## MgMnTeO6 (P312)
r2SCAN+U results
m*_DOS (electrons): 4.4 mₑ
effective conduction band density of states (300 K): 2.3e+20 per cm³
spacing of the two lowest conduction bands in the spin channel of the CBM: 0.08 eV
hole effective mass: 2.5 mₑ
hole DOS mass mdh: 2.6 mₑ
valence band effective density of states Nv at 300 K: 1.1e+20 per cm³

## Rb2TcBr2Cl4 (I4/mmm)
r2SCAN+rVV10 results
m*_DOS (electrons): 4.2 mₑ
effective conduction band density of states (300 K): 2.2e+20 per cm³
spacing of the two lowest conduction bands in the spin channel of the CBM: 0.02 eV
hole effective mass: 3.0 mₑ
hole DOS mass mdh: 4.8 mₑ
valence band effective density of states Nv at 300 K: 2.6e+20 per cm³

## CaAgCoF6 (Cc)
r2SCAN+U results
m*_DOS (electrons): 20 mₑ
effective conduction band density of states (300 K): 2.3e+21 per cm³
spacing of the two lowest conduction bands in the spin channel of the CBM: 0.20 eV
hole effective mass: 6.8 mₑ
hole DOS mass mdh: 7.8 mₑ
valence band effective density of states Nv at 300 K: 5.5e+20 per cm³

## Sr3Ti2MoO9 (C2/m)
r2SCAN+U results
m*_DOS (electrons): 1.4 mₑ
effective conduction band density of states (300 K): 4.1e+19 per cm³
spacing of the two lowest conduction bands in the spin channel of the CBM: 0.46 eV
hole effective mass: 2.3 mₑ
hole DOS mass mdh: 4.3 mₑ
valence band effective density of states Nv at 300 K: 2.2e+20 per cm³

## Ba(OH)I (Pnma)
r2SCAN+rVV10 results
m*_DOS (electrons): 0.78 mₑ
effective conduction band density of states (300 K): 1.7e+19 per cm³
energy difference between the first and second conduction bands: 0.03 eV
hole effective mass: 1.8 mₑ
hole DOS mass mdh: 4.1 mₑ
valence band effective density of states Nv at 300 K: 2.1e+20 per cm³

## SrCaNp2O8 (P2/c)
DFT-r2SCAN results
m*_DOS (electrons): 15 mₑ
effective conduction band density of states (300 K): 1.4e+21 per cm³
spacing of the two lowest conduction bands in the spin channel of the CBM: 0.00 eV
hole effective mass: 12 mₑ
hole DOS mass mdh: 14 mₑ
valence band effective density of states Nv at 300 K: 1.3e+21 per cm³

## NbMoO4 (Cmmm)
r2SCAN+U results
m*_DOS (electrons): 1.1 mₑ
effective conduction band density of states (300 K): 2.8e+19 per cm³
spacing of the two lowest conduction bands in the spin channel of the CBM: 0.72 eV
hole effective mass: 2.0 mₑ
hole DOS mass mdh: 3.5 mₑ
valence band effective density of states Nv at 300 K: 1.6e+20 per cm³

## CsRbSrI4 (I4mm)
r2SCAN+rVV10 results
m*_DOS (electrons): 0.46 mₑ
effective conduction band density of states (300 K): 7.8e+18 per cm³
energy difference between the first and second conduction bands: 0.01 eV
hole effective mass: 2.8 mₑ
hole DOS mass mdh: 4.0 mₑ
valence band effective density of states Nv at 300 K: 2e+20 per cm³

## Li3Y2PuTe6 (C2/m)
r2SCAN+rVV10 results
m*_DOS (electrons): 13 mₑ
effective conduction band density of states (300 K): 1.2e+21 per cm³
spacing of the two lowest conduction bands in the spin channel of the CBM: 0.00 eV
hole effective mass: 0.90 mₑ
hole DOS mass mdh: 0.90 mₑ
valence band effective density of states Nv at 300 K: 2.2e+19 per cm³

## C4H8N2O3 (P21/c)
r2SCAN+rVV10 results
m*_DOS (electrons): 2.4 mₑ
effective conduction band density of states (300 K): 9.1e+19 per cm³
energy difference between the first and second conduction bands: 0.24 eV
hole effective mass: 16 mₑ
hole DOS mass mdh: 13 mₑ
valence band effective density of states Nv at 300 K: 1.1e+21 per cm³

## Ca4TeSe3 (P2/c)
r2SCAN+rVV10 results
m*_DOS (electrons): 0.95 mₑ
effective conduction band density of states (300 K): 2.3e+19 per cm³
energy difference between the first and second conduction bands: 0.00 eV
hole effective mass: 0.67 mₑ
hole DOS mass mdh: 0.70 mₑ
valence band effective density of states Nv at 300 K: 1.5e+19 per cm³

## MnH2I4 (P-1)
r2SCAN+U+rVV10 results
m*_DOS (electrons): 4.9 mₑ
effective conduction band density of states (300 K): 2.7e+20 per cm³
spacing of the two lowest conduction bands in the spin channel of the CBM: 0.07 eV
hole effective mass: 1.1 mₑ
hole DOS mass mdh: 4.7 mₑ
valence band effective density of states Nv at 300 K: 2.6e+20 per cm³